{"compound": "Ti6NiS2", "space_group": "P-62m", "method": "PBEsol", "DOS within ~0.2 eV of EF [states/eV per atom]": 0.542}
{"compound": "AgCs2SiBr5Cl", "space_group": "No. 107", "method": "PBEsol", "DOS within ~0.2 eV of EF [states/eV per atom]": 0.119, "G_VRH [GPa]": 13.44, "isotropic Young's modulus in the Voigt–Reuss–Hill (VRH) scheme [GPa]": 35.08, "single-crystal elastic constant C11 [GPa]": 48.27, "single-crystal elastic constant C12 [GPa]": 26.01, "single-crystal elastic constant C13 [GPa]": 19.64}
{"compound": "ordered Sn0.5Ge0.5Si2C2", "space_group": "No. 8", "system": "pressure: 3 GPa", "method": "HSE06", "DOS within ~0.2 eV of EF [states/eV per atom]": 0.058}
{"compound": "Cr3Fe5 intermetallic", "space_group": "No. 65", "system": "+1% (001) biaxial strain", "method": "r²SCAN", "remark": "doubtful", "DOS within ~0.2 eV of EF [states/eV per atom]": 1.011, "spin polarization near EF [%]": -31.02, "largest local spin magnetic moment μ_spin [μB]": 2.401}
{"compound": "CdSbAs", "space_group": "P3m1", "method": "r²SCAN", "DOS within ~0.2 eV of EF [states/eV per atom]": 0.365, "G_VRH [GPa]": 22.79, "isotropic Young's modulus in the Voigt–Reuss–Hill (VRH) scheme [GPa]": 59.04, "single-crystal elastic constant C11 [GPa]": 85.67, "single-crystal elastic constant C12 [GPa]": 23.64, "single-crystal elastic constant C13 [GPa]": 35.63}
{"compound": "Zr2Ag intermetallic", "space_group": "No. 139", "method": "vdW-DF2", "DOS within ~0.2 eV of EF [states/eV per atom]": 0.805, "average Fermi velocity [10⁵ m/s]": 3.573}
{"compound": "V3O4Se2", "space_group": "No. 156", "method": "HSE06+D3(BJ)", "DOS within ~0.2 eV of EF [states/eV per atom]": 0.101, "spin polarization near EF [%]": 41.01, "largest local spin magnetic moment μ_spin [μB]": 1.009}
{"compound": "TiCr2Te2Se2", "space_group": "No. 8", "system": "uniaxially strained by -1.5% along [100]", "method": "PBEsol", "DOS within ~0.2 eV of EF [states/eV per atom]": 0.618, "spin polarization near EF [%]": 36.27, "largest local spin magnetic moment μ_spin [μB]": 3.148, "ΔE vs. the undeformed cell [meV atom⁻¹]": 1.233, "uniaxial stress (tension positive) [GPa]": -1.229}
{"compound": "NbMoRuPt", "space_group": "F-43m", "method": "r²SCAN", "DOS within ~0.2 eV of EF [states/eV per atom]": 1.036, "average Fermi velocity [10⁵ m/s]": 3.422}
{"compound": "ordered Ba0.5Sr0.5NiZnGe2", "space_group": "No. 21", "system": "pressure: 8 GPa", "method": "PBEsol", "DOS within ~0.2 eV of EF [states/eV per atom]": 0.468}
{"compound": "GeSbTe3", "space_group": "No. 11", "system": "+0.75% [010]/[100] shear strain", "method": "r2SCAN+rVV10", "remark": "doubtful", "DOS within ~0.2 eV of EF [states/eV per atom]": 0.532}
{"compound": "IrCu7", "space_group": "P4/mmm", "system": "+5.4% shear strain between [100] and [001]", "method": "r²SCAN", "DOS within ~0.2 eV of EF [states/eV per atom]": 0.413, "ΔE vs. the undeformed cell [meV atom⁻¹]": 10.72, "shear stress [GPa]": 5.319}
{"compound": "FeCoMnNi intermetallic", "space_group": "No. 10", "method": "r²SCAN", "remark": "not the ground state", "DOS within ~0.2 eV of EF [states/eV per atom]": 0.848, "average Fermi velocity [10⁵ m/s]": 2.960, "spin polarization near EF [%]": -53.80, "largest local spin magnetic moment μ_spin [μB]": 3.257}
{"compound": "mercury magnesium telluride (Hg2MgTe3)", "space_group": "No. 164", "method": "HSE06", "DOS within ~0.2 eV of EF [states/eV per atom]": 0.421}
{"compound": "L12 SnNi3", "system": "-0.5% (001) biaxial strain", "method": "optB88-vdW", "remark": "doubtful: the average over energy may be far from the value at the Fermi level itself, and can even change the other way", "DOS within ~0.2 eV of EF [states/eV per atom]": 0.730}
{"compound": "UCuGa intermetallic", "space_group": "No. 189", "method": "LDA", "DOS within ~0.2 eV of EF [states/eV per atom]": 2.032, "spin polarization near EF [%]": 65.84, "largest local spin magnetic moment μ_spin [μB]": 2.082}